Calculated properties

| Compound | Symmetry | Case | Theory | Remark | Result |
|---|---|---|---|---|---|
| dissociation of adsorbed MoO2F2 into adsorbed MoOF2 and O on Mo(110) | - | - | RPBE//rev-vdW-DF2 | it probably has a faster way to split | activation barrier from the adsorbed reactant 0.19 eV; energy of the transition state relative to the gas-phase reactant -2.32 eV |
| beta-Si3N4 | - | substitutional Au on the Si site, charge -2, spin 1/2, about C1 symmetry, nucleus: N with 2 Si at 1.65 Å and 1 Au at 2.06 Å, 2.06 Å from the atom with the most spin | HSE06 hybrid DFT | - | principal ¹⁴N hyperfine value (smallest in size) 1.27 MHz; principal ¹⁴N hyperfine value (middle in size) 1.63 MHz; principal ¹⁴N hyperfine value (largest in size) 12.0 MHz; core-polarization part of the isotropic ¹⁴N hyperfine coupling -3.02 MHz |
| gaseous NCl2 | - | name: nitrogen dichloride | binary-encounter-Bethe (BEB) theory on Hartree-Fock orbitals with an ωB97M-V threshold | not checked against measurements | total electron-impact ionization cross section at 100 eV 7.36 Å²; total electron-impact ionization cross section at 200 eV 5.86 Å²; total electron-impact ionization cross section at 500 eV 3.44 Å²; total electron-impact ionization cross section at 1000 eV 2.08 Å² |
| polar orthorhombic (Pca21) ZrO2 | - | (111) film at -2% biaxial strain | r2SCAN meta-GGA | not checked against measurements | mean static permittivity (at fixed strain) 24.5; static permittivity normal to the film (at fixed strain) 25.9; mean optical permittivity 5.05; static permittivity along the long axis a (at fixed strain) 20.8; static permittivity along b (at fixed strain) 25.9; static permittivity along the polar axis c (at fixed strain) 26.8 |
| reaction Ru(cymene)(tmm)(g) + 4 CH3CH2OH(g) → Ru(s) + 4 CH3CHO(g) + 7 C2H4(g) | - | cymene: p-cymene, tmm: trimethylenemethane | r2SCAN+rVV10//rev-vdW-DF2 | this method missed its lab check, putting depositions too far uphill | electronic reaction energy 6.35 eV; reaction free energy with each gas at 1 bar (200 °C) 0.67 eV; reaction free energy with each gas at 1 bar (300 °C) -0.35 eV; reaction free energy with each gas at 1 bar (400 °C) -1.36 eV |
| anatase TiO2(101) without adsorbates | - | reaction Ti* + NbF5(g) → [1 Nb in Ti's place, with 1 F adsorbed]* + TiF4(g) at a top Ti atom (originally bonded to 5 O), 1.55 nm² cell | HSE06-D3(BJ)//r2SCAN+rVV10 | not checked against measurements | reaction energy of the conversion -0.84 eV |
| BN | F-43m, no. 216 | substitutional P on the B site, neutral | HSE06 (partly with r2SCAN force constants) + T-matrix and Boltzmann transport | the same calculation in r2SCAN missed its lab check; from a small supercell, whose images affect the defect strongly | threshold defect concentration (lowering the lattice thermal conductivity at 300 K by 10%) 4.9e+18 cm⁻³; threshold defect concentration (lowering the lattice thermal conductivity at 300 K by 50%) 7.3e+19 cm⁻³ |
| reaction HCl* → Cl* + H* on Si-terminated tetragonal MoSi2(112) precovered with 4.8 Si per nm² | - | 1.24 nm² cell | rev-vdW-DF2 | not checked against measurements; an adsorbed state may be short-lived | reaction energy (each species adsorbed separately) -1.62 eV |
| WC | P-6m2, no. 187 | substitutional Co on the C site | RPBE on r2SCAN geometries | not checked against measurements | solution energy (against bulk Co and diamond) 5.62 eV |
| B2H6 adsorbate on a clean NiAl(110) substrate | - | coverage 1.08 per nm², intact | vdW-DF2 | the same calculation in r2SCAN+rVV10 missed its lab check; partly dissociated, with a bond stretched by over 18%; at best metastable, as a reacted form is lower in r2SCAN+rVV10 | adsorption energy (negative if bound) -0.21 eV |
| (2×1)-reconstructed Si(100) surface with one Cl per dimer atom, of which 6.8 per nm² are then replaced with F | - | recoil ejection of SiF from the surface, kick along the outward normal to the group SiF as a whole, which has 3 Si-Si bonds to the surface and whose Si lies 1.51 Å below the highest atom, 1.18 nm² cell at 0 K | PBEsol on r2SCAN geometries | the same calculation in r2SCAN missed its lab check on differences between elements' cohesive energies | frozen-atom removal energy (to take neutral SiF far away with every atom frozen) 6.13 eV |
| (Sc, Sb) co-doped anatase TiO2 (1 Sc_Ti + 1 Sb_Ti in 8 f.u.) | - | lowest arrangement found, stress-free, space group Cm, the ideal anatase cell's axes a ≤ b | DFT-LDA | the same calculation in PBEsol on the r2SCAN+rVV10 structure missed its lab check | optical permittivity along a 6.06; optical permittivity along b 5.95; optical permittivity along c 5.61 |
| surface reaction CH3CCHCCH2_ads → CH2CCHCCH2_ads + H_ads on NiSi(111), Ni/Si termination | - | - | rev-vdW-DF2 | not checked against measurements | reaction energy (each species adsorbed separately) -0.06 eV |
| CF4 adsorbate on Cu(111) | - | - | detailed balance with unit sticking on r2SCAN+rVV10//rev-vdW-DF2 | the same calculation in rev-vdW-DF2 missed its lab check on binding energies | log10 of the desorption rate constant in s⁻¹ (200 °C) 12.9; log10 of the desorption rate constant in s⁻¹ (300 °C) 13.1; log10 of the desorption rate constant in s⁻¹ (400 °C) 13.2 |
| P21/c Hf0.5Zr0.5O2 with 12.5% of the cations replaced by C | - | stress-free, one quasi-random Hf14Zr14C4O64 cell | r2SCAN+rVV10 | - | effective coordination number of O 2.8; mean bond length of O 1.958 Å |
| α-Al2O3 | - | substitutional Si on the Al site adjacent to substitutional N on the O site, charge 0, atom: O with 1 Si at 1.79 Å and 3 Al at 1.91 to 2.05 Å, 1.8 Å from the defect | HSE06 ΔSCF on r2SCAN geometries | such values missed their lab check | core-level O 1s binding-energy shift (relative to the perfect crystal) 0.37 eV |
| AlN | - | nitrogen–aluminum divacancy, charge -1, spin 1/2, about Cs symmetry, nucleus: Al with 4 N at 1.88 to 1.90 Å, 3.02 Å from the atom with the most spin, mean of 2 alike | DD-PBE0 on HSE06 geometries | the isotropic part lacks core polarization | isotropic ²⁷Al hyperfine coupling a 6.02 MHz; axial ²⁷Al hyperfine coupling b (A∥ = a + 2b) 0.47 MHz |
| the gas-phase dissociation B(SiH3)3⁻ → B(SiH3)2⁻ + SiH3 | - | - | ωB97M-V//ωB97X-D3(BJ) | not checked against measurements | dissociation energy at 0 K 3.82 eV |
| aqueous cleavage of the B-N bond of B(OH)2-NHBH2 (a cluster model of boron nitride) by acid hydrolysis with H3O⁺ | - | 3 further explicit waters, etchant at 1 mol/L, an alternative to the lowest path found, associative path | ωB97M-V/C-PCM//B3LYP-D4 | this method missed its lab check; probably too high, as the hydronium must stay beside the bond | Gibbs energy barrier at 25 °C (largest rise from the reactants or any minimum reached first) 119.2 kJ/mol |
| reaction Ir(acac)(CO)2(g) → Ir(s) + 13/4 C(s) + 2 CO2(g) + 7/4 CH4(g) | - | acac: acetylacetonate | rev-vdW-DF2 | this method missed its lab check, putting depositions too far uphill | electronic reaction energy -2.57 eV; reaction free energy with each gas at 1 bar (200 °C) -4.21 eV; reaction free energy with each gas at 1 bar (300 °C) -4.52 eV; reaction free energy with each gas at 1 bar (400 °C) -4.82 eV |
| aqueous [Co(C2H3N3)(H2O)5]²⁺ | - | octahedral, quartet, ligand bound by 1 ring N, protonated at ring N; ligand, in any protonation state: 1,2,3-triazole | ωB97M-V/SMD//B3LYP-D4 with 12 explicit outer waters | - | total intrinsic atomic orbital charge on the outer waters 0.47 e |
| quartz (SiO2) | P3_221, no. 154 | O self-interstitial adjacent to substitutional Hf on the Si site, charge -2, atom: Hf with 5 O at 1.96 to 2.07 Å, part of the defect | r2SCAN meta-GGA | - | Bader charge of Hf (ground state) 2.63 e |
| sodium–arsenic neutral-atom pair in isolation | - | lowest electronic state found, the interaction energy over the bare nuclei's repulsion | scalar-relativistic r2SCAN | not checked against measurements | screening function (1.8 Å apart) 0.00102; screening function (2 Å apart) 0.000356; screening function (2.2 Å apart) -0.000158; screening function (2.4 Å apart) -0.000475 |
| InF3 surface with (01-12) orientation | - | reaction In* + 3 F* + Hacac(g) → In vacancy + InF2(acac)(g) + HF(g) at a top In atom (originally bonded to 6 F), 1.17 nm² cell | rev-vdW-DF2//r2SCAN+rVV10 | r2SCAN+rVV10 missed its lab check on which materials etch | overall reaction energy per atom removed 3.51 eV |